Q: What does r2SCAN with HSE06 band edges give for a TaTi/amorphous Al$_2$O$_3$ gate stack (remark: a learned potential made the glass; doubtful)?
A: The E$_F$ − E$_v$ at the interface is 4.63 eV.

Task: estimate the r2SCAN with HSE06 band edges result for IrTa on amorphous HfSiO4 (remark: a learned potential made the glass; doubtful).
Answer: E$_F$ − E$_v$ at the interface 4.65 eV

Q: What does r2SCAN with hybrid band edges give for the amorphous Zn$_{0.6}$B$_{0.4}$O$_{1.2}$/GaN interface (remark: a learned potential made the glass)?
A: The valence band discontinuity (barrier for holes from GaN into Zn$_{0.6}$B$_{0.4}$O$_{1.2}$) is 1.32 eV.

Q: What does r2SCAN with HSE06 band edges give for W3Os on amorphous HfSiO4 (remark: a learned potential made the glass; doubtful)?
A: The E$_F$ − E$_v$ at the interface is 4.48 eV.

Q: What does r2SCAN with HSE06 band edges give for an AuLa/amorphous ZrO$_2$ gate stack (remark: a learned potential made the glass; doubtful)?
A: The E$_F$ − E$_v$ at the interface is 4.28 eV.

Task: estimate the r2SCAN with HSE06 band edges result for a Ti$_3$Ag/amorphous ZrO$_2$ gate stack (remark: a learned potential made the glass; doubtful).
Answer: E$_F$ − E$_v$ at the interface 4.19 eV

Task: estimate the r2SCAN with HSE06 band edges result for an Ir$_3$Mo/amorphous SiO$_2$ gate stack (remark: a learned potential made the glass; doubtful).
Answer: E$_F$ − E$_v$ at the interface 4.53 eV

Q: What does r2SCAN with HSE06 band edges give for a Mo$_3$Re/amorphous HfSiO$_4$ gate stack (remark: a learned potential made the glass; doubtful)?
A: The E$_F$ − E$_v$ at the interface is 4.68 eV.

Task: estimate the r2SCAN with HSE06 band edges result for ZrSi on amorphous HfO2 (remark: a learned potential made the glass; doubtful).
Answer: E$_F$ − E$_v$ at the interface 4.19 eV

Q: What does r2SCAN with HSE06 band edges give for MoPt on amorphous HfO2 (remark: a learned potential made the glass; doubtful)?
A: The E$_F$ − E$_v$ at the interface is 3.62 eV.

Q: What does r2SCAN with HSE06 band edges give for Al3Ga on amorphous Al2O3 (remark: a learned potential made the glass; doubtful)?
A: The E$_F$ − E$_v$ at the interface is 4.59 eV.

Q: What does r2SCAN with HSE06 band edges give for Os3Au on amorphous SiO2 (remark: a learned potential made the glass; doubtful)?
A: The E$_F$ − E$_v$ at the interface is 4.70 eV.

Q: What does r2SCAN+rVV10 with HSE06 band edges give for P-3m1 Sb2Te(0001) on Pnma BiF3(100) (remark: this method failed a lab check: a barrier's change between two metals on one substrate)?
A: The E$_F$ − E$_v$ at the interface is 4.47 eV.

Q: What does r2SCAN+rVV10 with HSE06 band edges give for TaMoN(001) [P4/nmm]/PbS(100) [Fm-3m] (remark: this method failed a lab check: a barrier's change between two metals on one substrate)?
A: The E$_F$ − E$_v$ at the interface is 1.21 eV.

Q: What does r2SCAN with hybrid band edges give for the amorphous Al$_{0.8}$Si$_{0.2}$O$_{1.6}$/GaN interface (remark: a learned potential made the glass)?
A: The valence band discontinuity (barrier for holes from GaN into Al$_{0.8}$Si$_{0.2}$O$_{1.6}$) is 1.21 eV.

Q: What does r2SCAN with HSE06 band edges give for an Ag$_3$Pt/amorphous SiO$_2$ gate stack (remark: a learned potential made the glass; doubtful)?
A: The E$_F$ − E$_v$ at the interface is 5.25 eV.

Q: What does r2SCAN with hybrid band edges give for the amorphous NbYO$_4$/4H-SiC interface (remark: a learned potential made the glass)?
A: The valence band discontinuity (barrier for holes from 4H-SiC into NbYO$_4$) is 2.58 eV.

Q: What does r2SCAN with HSE06 band edges give for a Pt$_3$Hf/amorphous HfO$_2$ gate stack (remark: a learned potential made the glass; doubtful)?
A: The E$_F$ − E$_v$ at the interface is 3.36 eV.

Q: What does r2SCAN with HSE06 band edges give for Mg3Ti on amorphous Al2O3 (remark: a learned potential made the glass; doubtful)?
A: The E$_F$ − E$_v$ at the interface is 5.00 eV.

Q: What does r2SCAN with HSE06 band edges give for Fe3Tc on amorphous Al2O3 (remark: a learned potential made the glass; doubtful)?
A: The E$_F$ − E$_v$ at the interface is 4.04 eV.

Q: What does r2SCAN with hybrid band edges give for the amorphous Al$_{0.7}$Ta$_{0.3}$O$_{1.8}$/GaN interface (remark: a learned potential made the glass)?
A: The valence band discontinuity (barrier for holes from GaN into Al$_{0.7}$Ta$_{0.3}$O$_{1.8}$) is 1.29 eV.

Task: estimate the r2SCAN with HSE06 band edges result for an IrMg/amorphous Al$_2$O$_3$ gate stack (remark: a learned potential made the glass; doubtful).
Answer: E$_F$ − E$_v$ at the interface 4.95 eV

Q: What does r2SCAN with HSE06 band edges give for a CaIr/amorphous SiO$_2$ gate stack (remark: a learned potential made the glass; doubtful)?
A: The E$_F$ − E$_v$ at the interface is 6.18 eV.

Task: estimate the r2SCAN with hybrid band edges result for amorphous AlBO3 on GaN (remark: a learned potential made the glass).
Answer: valence band discontinuity (barrier for holes from GaN into AlBO$_3$) 1.74 eV

Task: estimate the r2SCAN with HSE06 band edges result for Nb on amorphous ZrO2 (remark: a learned potential made the glass; doubtful).
Answer: E$_F$ − E$_v$ at the interface 4.02 eV

Task: estimate the r2SCAN with HSE06 band edges result for a Mo/amorphous SiO$_2$ gate stack (remark: a learned potential made the glass; doubtful).
Answer: E$_F$ − E$_v$ at the interface 5.24 eV

Q: What does r2SCAN with HSE06 band edges give for a Ca$_3$Pt/amorphous ZrO$_2$ gate stack (remark: a learned potential made the glass; doubtful)?
A: The E$_F$ − E$_v$ at the interface is 4.40 eV.

Q: What does r2SCAN with HSE06 band edges give for a TaTc/amorphous Al$_2$O$_3$ gate stack (remark: a learned potential made the glass; doubtful)?
A: The E$_F$ − E$_v$ at the interface is 4.27 eV.

Task: estimate the r2SCAN with HSE06 band edges result for a Hf$_3$Ta/amorphous SiO$_2$ gate stack (remark: a learned potential made the glass; doubtful).
Answer: E$_F$ − E$_v$ at the interface 5.53 eV

Q: What does r2SCAN with HSE06 band edges give for a NiRh/amorphous Al$_2$O$_3$ gate stack (remark: a learned potential made the glass; doubtful)?
A: The E$_F$ − E$_v$ at the interface is 3.84 eV.

Task: estimate the r2SCAN with hybrid band edges result for the amorphous Al$_{0.8}$Sr$_{0.2}$O$_{1.4}$/GaN interface (remark: a learned potential made the glass).
Answer: valence band discontinuity (barrier for holes from GaN into Al$_{0.8}$Sr$_{0.2}$O$_{1.4}$) 1.40 eV

Q: What does r2SCAN+rVV10 with HSE06 band edges give for Re(10-10) [P6$_3$/mmc]/PbSe(100) [Fm-3m] (remark: this method failed a lab check: a barrier's change between two metals on one substrate)?
A: The E$_F$ − E$_v$ at the interface is 0.319 eV.